* rock-salt chromium mononitride, Pt_Cr center, 1 out of 16: GGA-PBEsol (remark: not the ground state) substitution energy 4.6 eV
* trigonal cesium calcium cadmium iodide Cs2CaCdI6 (No. 164), (10-10) slab, thickness t = 7.1 Å: r2SCAN+D4 electron affinity (EA) 2.6 eV